Relaxed structures from a DFT study of interstitial H at the threading edge (a-type) dislocation in AlN (P63mc)

They can include metastable forms and reference structures, such as a clean host or a free molecule. Learned potentials proposed many of the starting structures, and made any amorphous part.

The defect in the dipole's cell (Al340HN340, charge +1), relaxed in r2SCAN:
681
Lattice="26.4386 0 -0.0002 1.6211 26.9622 -0.0001 0 0 9.9566" pbc="T T T"
Al 18.079 19.357 0.001
Al 19.897 22.069 0.088
N 8.995 9.052 1.819
N 23.576 18.984 1.847
N 20.889 19.088 1.792
N 22.17 0.133 1.906
N 18.902 0.18 1.905
N 25.478 0.244 1.901
N 2.365 0.415 1.899
N 15.577 0.37 1.901
N 5.684 0.587 1.899
N 12.259 0.568 1.901
N 8.972 0.662 1.901
N 20.558 2.81 1.897
N 23.791 2.814 1.898
N 0.628 2.92 1.898
N 17.313 2.896 1.899
N 3.945 3.09 1.898
N 14.008 3.079 1.899
N 7.305 3.298 1.901
N 10.655 3.297 1.901
N 19.003 5.512 1.894
N 22.181 5.468 1.892
N 25.368 5.505 1.893
N 2.155 5.629 1.897
N 15.798 5.637 1.898
N 5.452 5.846 1.905
N 12.513 5.859 1.905
N 8.99 6.241 1.932
N 20.663 8.18 1.884
N 23.726 8.169 1.883
N 17.622 8.285 1.884
N 26.78 8.257 1.883
N 3.344 8.443 1.879
N 14.638 8.472 1.88
N 6.222 8.732 1.855
N 11.769 8.752 1.855
N 22.202 10.871 1.876
N 25.187 10.92 1.876
N 19.224 10.956 1.877
N 1.697 11.099 1.877
N 16.289 11.15 1.879
N 4.601 11.352 1.871
N 13.387 11.382 1.871
N 7.496 11.607 1.856
N 10.491 11.616 1.856
N 20.735 13.608 1.869
N 23.683 13.577 1.868
N 17.829 13.831 1.877
N 26.606 13.754 1.874
N 3.072 14.004 1.876
N 14.917 14.048 1.877
N 5.999 14.22 1.87
N 11.988 14.239 1.87
N 8.993 14.3 1.867
N 22.21 16.23 1.857
N 25.097 16.385 1.866
N 19.353 16.491 1.872
N 1.544 16.663 1.88
N 16.444 16.724 1.881
N 4.486 16.863 1.877
N 13.497 16.893 1.878
N 7.482 16.97 1.875
N 10.5 16.979 1.876
N 26.376 19.31 1.882
N 18.048 19.38 1.887
N 2.892 19.499 1.882
N 15.074 19.544 1.882
N 5.919 19.619 1.882
N 12.045 19.643 1.882
N 8.983 19.669 1.882
N 24.213 21.832 1.884
N 20.033 21.897 1.883
N 16.867 22.128 1.894
N 27.445 22.051 1.89
N 4.201 22.206 1.891
N 7.382 22.303 1.89
N 10.548 22.325 1.89
N 13.706 22.266 1.892
N 22.147 24.382 1.922
N 25.525 24.525 1.909
N 18.755 24.628 1.906
N 2.423 24.716 1.899
N 15.445 24.828 1.9
N 5.71 24.874 1.896
N 12.193 24.949 1.897
N 8.96 24.964 1.896
H 20.741 20.079 2.061
Al 18.922 1.999 2.477
Al 22.172 1.952 2.477
Al 25.45 2.045 2.478
Al 2.32 2.207 2.478
Al 15.624 2.173 2.477
Al 5.654 2.389 2.477
Al 12.297 2.376 2.477
Al 8.978 2.477 2.477
Al 20.582 4.612 2.478
Al 23.781 4.616 2.478
Al 0.569 4.713 2.479
Al 17.374 4.7 2.478
Al 3.842 4.877 2.481
Al 14.113 4.873 2.48
Al 7.2 5.087 2.501
Al 10.757 5.091 2.498
Al 19.108 7.309 2.481
Al 22.191 7.263 2.48
Al 25.282 7.3 2.481
Al 1.913 7.419 2.483
Al 16.057 7.432 2.482
Al 4.914 7.611 2.485
Al 13.072 7.625 2.484
Al 7.744 7.918 2.489
Al 10.254 7.93 2.491
Al 20.69 9.968 2.48
Al 23.71 9.956 2.479
Al 26.716 10.048 2.48
Al 17.697 10.079 2.48
Al 3.234 10.238 2.478
Al 14.756 10.271 2.477
Al 6.135 10.506 2.473
Al 11.859 10.525 2.473
Al 8.996 10.75 2.471
Al 22.203 12.643 2.478
Al 19.223 12.735 2.478
Al 25.193 12.696 2.478
Al 1.693 12.889 2.477
Al 16.304 12.946 2.477
Al 4.602 13.138 2.475
Al 13.393 13.168 2.475
Al 7.515 13.355 2.476
Al 10.476 13.364 2.476
Al 23.7 15.331 2.477
Al 20.716 15.363 2.479
Al 26.621 15.533 2.478
Al 17.824 15.617 2.476
Al 3.079 15.794 2.477
Al 14.915 15.838 2.477
Al 6.012 15.992 2.478
Al 11.975 16.011 2.478
Al 8.993 16.067 2.477
Al 22.212 17.944 2.482
Al 25.079 18.141 2.477
Al 19.369 18.249 2.481
Al 1.484 18.453 2.481
Al 16.499 18.517 2.48
Al 4.442 18.645 2.478
Al 7.464 18.749 2.477
Al 13.528 18.676 2.478
Al 10.505 18.759 2.477
Al 25.965 21.066 2.474
Al 18.391 21.157 2.465
Al 2.663 21.273 2.474
Al 15.238 21.327 2.474
Al 5.822 21.401 2.474
Al 12.106 21.428 2.475
Al 8.969 21.453 2.475
Al 20.381 23.646 2.469
Al 23.901 23.624 2.481
Al 27.258 23.83 2.476
Al 17.039 23.918 2.472
Al 4.109 23.99 2.475
Al 7.355 24.092 2.475
Al 10.569 24.116 2.475
Al 13.784 24.057 2.475
Al 22.148 26.242 2.477
Al 25.473 26.333 2.478
Al 18.819 26.432 2.474
Al 2.364 26.505 2.477
Al 15.496 26.628 2.475
Al 5.679 26.668 2.476
Al 8.961 26.764 2.475
Al 12.216 26.751 2.475
Al 23.089 20.582 2.583
N 7.712 7.829 4.342
N 10.286 7.836 4.342
N 8.997 10.72 4.328
N 23.713 15.306 4.35
N 22.214 17.881 4.33
N 25.065 18.125 4.346
N 18.921 2.018 4.389
N 22.173 1.968 4.389
N 25.45 2.066 4.387
N 2.32 2.234 4.388
N 15.622 2.199 4.388
N 5.659 2.416 4.392
N 12.294 2.399 4.392
N 8.979 2.498 4.392
N 20.584 4.623 4.382
N 23.78 4.629 4.382
N 0.565 4.73 4.383
N 17.379 4.712 4.383
N 3.838 4.899 4.387
N 14.119 4.891 4.387
N 7.218 5.12 4.394
N 10.746 5.12 4.394
N 19.113 7.307 4.373
N 22.191 7.264 4.373
N 25.277 7.301 4.372
N 1.899 7.413 4.37
N 16.072 7.421 4.37
N 4.883 7.587 4.363
N 13.105 7.599 4.363
N 23.711 9.95 4.367
N 20.687 9.961 4.367
N 26.722 10.035 4.366
N 17.692 10.065 4.368
N 3.24 10.219 4.365
N 14.754 10.252 4.367
N 6.139 10.478 4.354
N 11.857 10.497 4.354
N 22.201 12.634 4.362
N 19.21 12.72 4.363
N 25.206 12.68 4.361
N 1.709 12.87 4.365
N 16.295 12.932 4.368
N 4.617 13.117 4.362
N 13.382 13.148 4.363
N 7.524 13.336 4.351
N 10.471 13.345 4.351
N 20.702 15.345 4.354
N 26.634 15.515 4.362
N 17.829 15.617 4.367
N 3.09 15.776 4.367
N 14.913 15.823 4.368
N 6.021 15.979 4.363
N 11.971 15.997 4.363
N 8.995 16.057 4.361
N 19.457 18.302 4.366
N 1.471 18.437 4.37
N 16.53 18.505 4.373
N 4.437 18.638 4.371
N 7.463 18.746 4.37
N 13.539 18.668 4.373
N 10.509 18.754 4.37
N 22.762 20.576 4.396
N 25.866 21.059 4.401
N 18.41 21.153 4.382
N 2.631 21.277 4.389
N 15.256 21.326 4.384
N 5.812 21.408 4.382
N 12.114 21.431 4.38
N 8.969 21.46 4.379
N 23.873 23.61 4.409
N 20.377 23.718 4.386
N 27.241 23.841 4.394
N 17.048 23.933 4.393
N 4.102 24.009 4.388
N 7.354 24.109 4.385
N 10.573 24.13 4.384
N 13.791 24.07 4.387
N 22.147 26.258 4.399
N 25.467 26.348 4.395
N 2.361 26.53 4.39
N 18.816 26.469 4.388
N 5.68 26.693 4.389
N 15.496 26.651 4.39
N 8.963 26.784 4.388
N 12.217 26.77 4.388
Al 5.44 5.856 4.941
Al 12.525 5.868 4.939
Al 8.99 6.298 4.861
Al 8.996 8.993 4.941
Al 18.898 0.218 4.967
Al 22.174 0.166 4.967
Al 25.482 0.274 4.967
Al 2.368 0.446 4.966
Al 15.567 0.41 4.966
Al 5.686 0.613 4.964
Al 12.254 0.594 4.964
Al 8.971 0.683 4.963
Al 20.56 2.832 4.965
Al 23.795 2.839 4.964
Al 0.63 2.947 4.964
Al 17.31 2.923 4.963
Al 3.945 3.118 4.961
Al 14.005 3.107 4.961
Al 7.305 3.325 4.955
Al 10.652 3.324 4.955
Al 19.008 5.522 4.962
Al 22.183 5.479 4.963
Al 25.366 5.518 4.962
Al 2.147 5.642 4.958
Al 15.806 5.647 4.957
Al 20.663 8.176 4.966
Al 23.726 8.166 4.966
Al 17.624 8.275 4.966
Al 26.779 8.25 4.965
Al 3.339 8.428 4.965
Al 14.644 8.454 4.965
Al 6.227 8.697 4.955
Al 11.764 8.714 4.955
Al 19.215 10.938 4.968
Al 22.202 10.857 4.969
Al 25.197 10.903 4.968
Al 1.71 11.079 4.966
Al 16.279 11.129 4.966
Al 4.617 11.327 4.963
Al 13.374 11.356 4.963
Al 7.509 11.576 4.96
Al 10.48 11.585 4.96
Al 23.696 13.548 4.97
Al 20.724 13.581 4.971
Al 26.625 13.729 4.967
Al 17.815 13.81 4.967
Al 3.093 13.979 4.965
Al 14.899 14.023 4.966
Al 6.015 14.198 4.964
Al 11.974 14.216 4.965
Al 8.994 14.282 4.963
Al 22.22 16.166 4.965
Al 25.113 16.354 4.972
Al 19.356 16.471 4.974
Al 1.561 16.637 4.969
Al 16.434 16.7 4.971
Al 4.498 16.844 4.969
Al 13.487 16.873 4.969
Al 7.487 16.958 4.967
Al 10.497 16.967 4.967
Al 23.565 18.932 4.986
Al 26.36 19.28 4.979
Al 18.071 19.366 4.984
Al 2.883 19.485 4.974
Al 15.084 19.529 4.976
Al 5.917 19.614 4.971
Al 12.047 19.636 4.97
Al 8.982 19.666 4.969
Al 24.117 21.811 5.015
Al 16.856 22.146 4.983
Al 27.413 22.055 4.98
Al 4.193 22.217 4.972
Al 7.38 22.314 4.968
Al 10.547 22.333 4.968
Al 13.706 22.274 4.971
Al 22.146 24.435 4.974
Al 25.523 24.548 4.974
Al 2.422 24.741 4.971
Al 18.728 24.698 4.976
Al 5.712 24.897 4.968
Al 15.437 24.856 4.97
Al 8.961 24.982 4.966
Al 12.19 24.967 4.967
Al 21.011 19.03 5.055
Al 19.873 22.087 5.084
N 6.223 8.731 6.834
N 11.769 8.752 6.833
N 8.995 9.052 6.797
N 4.602 11.351 6.849
N 13.388 11.383 6.849
N 7.497 11.607 6.834
N 10.491 11.616 6.834
N 20.735 13.605 6.847
N 23.69 13.564 6.845
N 6 14.22 6.848
N 11.989 14.239 6.849
N 8.994 14.3 6.846
N 22.226 16.185 6.82
N 25.105 16.375 6.849
N 23.601 18.956 6.836
N 22.168 0.135 6.883
N 18.9 0.186 6.883
N 25.472 0.237 6.881
N 2.362 0.411 6.877
N 15.574 0.376 6.879
N 5.683 0.586 6.878
N 12.259 0.568 6.879
N 8.972 0.661 6.879
N 20.559 2.811 6.876
N 23.791 2.814 6.876
N 0.626 2.917 6.876
N 17.312 2.898 6.877
N 3.944 3.089 6.877
N 14.007 3.081 6.877
N 7.305 3.297 6.88
N 10.654 3.297 6.88
N 19.003 5.513 6.872
N 22.181 5.468 6.87
N 25.368 5.504 6.872
N 2.155 5.628 6.876
N 15.797 5.638 6.876
N 5.451 5.846 6.883
N 12.512 5.86 6.884
N 8.99 6.24 6.91
N 20.662 8.18 6.862
N 23.726 8.168 6.862
N 17.622 8.285 6.862
N 26.781 8.255 6.861
N 3.344 8.442 6.858
N 14.639 8.473 6.858
N 22.202 10.868 6.854
N 25.19 10.915 6.854
N 19.224 10.956 6.855
N 1.698 11.097 6.855
N 16.291 11.154 6.858
N 17.834 13.843 6.858
N 26.609 13.75 6.853
N 3.073 14.003 6.855
N 14.918 14.05 6.855
N 19.375 16.522 6.858
N 1.548 16.661 6.858
N 16.45 16.727 6.858
N 4.488 16.863 6.855
N 13.501 16.893 6.856
N 7.483 16.97 6.854
N 10.502 16.979 6.854
N 21.026 19.181 6.891
N 26.378 19.302 6.859
N 18.072 19.387 6.857
N 2.891 19.497 6.86
N 15.088 19.541 6.863
N 5.919 19.619 6.86
N 12.05 19.642 6.861
N 8.984 19.669 6.86
N 24.069 21.771 6.917
N 20.028 21.959 6.863
N 27.401 22.033 6.882
N 16.878 22.126 6.879
N 4.19 22.202 6.872
N 7.38 22.302 6.869
N 10.549 22.324 6.869
N 13.71 22.264 6.871
N 22.134 24.398 6.897
N 25.505 24.504 6.89
N 18.747 24.65 6.884
N 2.414 24.707 6.879
N 15.446 24.829 6.878
N 5.708 24.872 6.875
N 12.193 24.948 6.875
N 8.96 24.963 6.874
Al 8.996 10.75 7.449
Al 22.246 17.888 7.447
Al 19.464 18.33 7.448
Al 22.676 20.484 7.434
Al 18.43 21.157 7.439
Al 20.372 23.678 7.45
Al 18.922 2.003 7.455
Al 22.173 1.952 7.456
Al 25.448 2.041 7.456
Al 2.319 2.204 7.456
Al 15.622 2.177 7.455
Al 5.654 2.388 7.456
Al 12.296 2.376 7.455
Al 8.978 2.476 7.455
Al 20.582 4.613 7.456
Al 23.781 4.615 7.456
Al 0.568 4.712 7.457
Al 17.374 4.701 7.456
Al 3.842 4.876 7.46
Al 14.113 4.874 7.459
Al 7.2 5.086 7.48
Al 10.757 5.092 7.477
Al 19.108 7.31 7.459
Al 22.191 7.263 7.458
Al 25.282 7.299 7.459
Al 1.914 7.418 7.461
Al 16.057 7.433 7.461
Al 4.915 7.61 7.463
Al 13.072 7.626 7.462
Al 7.744 7.918 7.468
Al 10.255 7.93 7.469
Al 20.689 9.968 7.458
Al 23.71 9.954 7.457
Al 26.718 10.045 7.458
Al 17.697 10.08 7.458
Al 3.235 10.237 7.456
Al 14.758 10.274 7.455
Al 6.135 10.506 7.451
Al 11.86 10.526 7.451
Al 22.204 12.64 7.455
Al 19.223 12.736 7.457
Al 25.198 12.689 7.456
Al 1.696 12.887 7.455
Al 16.308 12.953 7.455
Al 4.603 13.137 7.453
Al 13.394 13.169 7.453
Al 7.515 13.356 7.455
Al 10.477 13.365 7.455
Al 23.712 15.313 7.458
Al 20.72 15.362 7.457
Al 26.627 15.528 7.456
Al 17.84 15.639 7.455
Al 3.081 15.793 7.456
Al 14.922 15.841 7.456
Al 6.014 15.992 7.456
Al 11.977 16.011 7.456
Al 8.994 16.068 7.455
Al 25.084 18.136 7.462
Al 1.483 18.453 7.459
Al 16.527 18.518 7.458
Al 4.441 18.646 7.456
Al 7.464 18.749 7.455
Al 13.537 18.676 7.456
Al 10.508 18.759 7.455
Al 25.874 21.038 7.45
Al 2.642 21.268 7.451
Al 15.247 21.325 7.452
Al 5.816 21.4 7.452
Al 12.109 21.427 7.453
Al 8.969 21.453 7.453
Al 23.86 23.595 7.46
Al 27.242 23.817 7.456
Al 17.042 23.919 7.45
Al 4.104 23.987 7.454
Al 7.354 24.092 7.453
Al 10.57 24.116 7.454
Al 13.785 24.056 7.454
Al 22.147 26.247 7.455
Al 25.464 26.321 7.455
Al 18.815 26.444 7.454
Al 2.36 26.499 7.456
Al 15.496 26.629 7.454
Al 5.678 26.666 7.454
Al 8.96 26.763 7.453
Al 12.216 26.751 7.453
N 1.9 7.412 9.348
N 16.072 7.421 9.349
N 4.883 7.586 9.341
N 13.105 7.599 9.341
N 7.712 7.829 9.32
N 10.286 7.836 9.32
N 23.711 9.949 9.345
N 20.686 9.96 9.346
N 26.722 10.034 9.345
N 17.692 10.064 9.346
N 3.24 10.219 9.344
N 14.754 10.252 9.344
N 6.14 10.478 9.332
N 11.857 10.497 9.332
N 8.998 10.72 9.306
N 22.201 12.631 9.34
N 19.209 12.719 9.342
N 25.207 12.677 9.341
N 1.709 12.87 9.344
N 16.295 12.932 9.345
N 4.617 13.117 9.341
N 13.383 13.148 9.341
N 7.524 13.336 9.33
N 10.471 13.345 9.33
N 20.704 15.341 9.334
N 23.714 15.298 9.334
N 26.633 15.516 9.341
N 17.83 15.618 9.344
N 3.089 15.776 9.345
N 14.913 15.823 9.347
N 6.021 15.979 9.341
N 11.971 15.997 9.341
N 8.995 16.057 9.339
N 22.232 17.847 9.304
N 25.064 18.126 9.335
N 19.455 18.299 9.326
N 4.436 18.638 9.35
N 7.463 18.746 9.348
N 10.508 18.754 9.348
N 18.921 2.018 9.368
N 22.173 1.968 9.368
N 25.449 2.065 9.365
N 2.32 2.233 9.365
N 15.622 2.199 9.367
N 5.659 2.416 9.37
N 12.294 2.399 9.37
N 8.979 2.498 9.37
N 20.584 4.623 9.36
N 23.78 4.628 9.36
N 0.564 4.73 9.361
N 17.378 4.712 9.362
N 3.838 4.898 9.365
N 14.119 4.891 9.365
N 7.218 5.12 9.372
N 10.746 5.12 9.372
N 19.113 7.306 9.351
N 22.191 7.264 9.351
N 25.277 7.3 9.35
N 1.469 18.438 9.35
N 16.532 18.505 9.353
N 13.539 18.668 9.35
N 22.619 20.549 9.368
N 25.84 21.048 9.373
N 18.419 21.147 9.362
N 2.626 21.275 9.364
N 15.257 21.326 9.362
N 5.81 21.408 9.359
N 12.114 21.432 9.358
N 8.969 21.459 9.357
N 23.856 23.608 9.386
N 20.377 23.721 9.377
N 27.235 23.839 9.371
N 17.049 23.932 9.372
N 4.1 24.008 9.366
N 7.354 24.109 9.363
N 10.573 24.13 9.362
N 13.791 24.07 9.365
N 22.146 26.259 9.379
N 25.464 26.344 9.371
N 2.36 26.528 9.367
N 18.815 26.468 9.37
N 5.68 26.693 9.367
N 15.496 26.65 9.368
N 8.963 26.784 9.366
N 12.217 26.77 9.367
Al 8.99 6.298 9.839
Al 18.898 0.217 9.945
Al 22.174 0.165 9.945
Al 25.481 0.273 9.944
Al 2.368 0.445 9.944
Al 15.567 0.409 9.945
Al 5.686 0.613 9.942
Al 12.254 0.594 9.942
Al 8.971 0.683 9.941
Al 20.56 2.832 9.943
Al 23.795 2.838 9.943
Al 0.629 2.946 9.941
Al 17.31 2.923 9.941
Al 3.945 3.118 9.939
Al 14.005 3.107 9.939
Al 7.305 3.325 9.933
Al 10.653 3.323 9.933
Al 19.008 5.522 9.94
Al 22.183 5.479 9.942
Al 25.366 5.518 9.94
Al 2.147 5.642 9.936
Al 15.806 5.647 9.935
Al 5.44 5.856 9.919
Al 12.525 5.868 9.917
Al 20.663 8.175 9.944
Al 23.726 8.165 9.944
Al 26.78 8.25 9.944
Al 17.624 8.275 9.944
Al 3.339 8.428 9.943
Al 14.644 8.454 9.943
Al 6.227 8.697 9.934
Al 11.764 8.714 9.933
Al 8.996 8.993 9.919
Al 19.215 10.937 9.946
Al 22.202 10.855 9.947
Al 25.198 10.901 9.947
Al 1.71 11.079 9.944
Al 16.279 11.13 9.943
Al 4.617 11.327 9.941
Al 13.374 11.356 9.941
Al 7.509 11.576 9.938
Al 10.48 11.585 9.938
Al 23.697 13.543 9.949
Al 20.723 13.578 9.947
Al 26.625 13.73 9.945
Al 17.816 13.811 9.942
Al 3.093 13.979 9.944
Al 14.9 14.023 9.944
Al 6.015 14.198 9.943
Al 11.974 14.216 9.943
Al 8.994 14.282 9.941
Al 25.11 16.354 9.947
Al 19.36 16.48 9.933
Al 1.56 16.637 9.947
Al 16.435 16.7 9.947
Al 4.498 16.845 9.947
Al 13.488 16.874 9.947
Al 7.486 16.958 9.945
Al 10.497 16.967 9.945
Al 23.55 18.943 9.929
Al 21.039 19.091 9.854
Al 5.916 19.614 9.949
Al 12.047 19.636 9.948
Al 8.982 19.666 9.947
Al 24.08 21.79 9.914
Al 27.404 22.051 9.941
Al 4.19 22.216 9.947
Al 7.38 22.313 9.946
Al 10.547 22.333 9.946
Al 13.706 22.274 9.948
Al 25.519 24.544 9.949
Al 2.421 24.74 9.947
Al 5.711 24.897 9.946
Al 15.438 24.854 9.947
Al 8.961 24.982 9.944
Al 12.19 24.967 9.945
Al 22.22 16.157 9.954
Al 26.356 19.282 9.954
Al 2.882 19.485 9.952
Al 15.084 19.529 9.95
Al 16.861 22.144 9.952
Al 22.146 24.436 9.955
Al 18.729 24.693 9.955
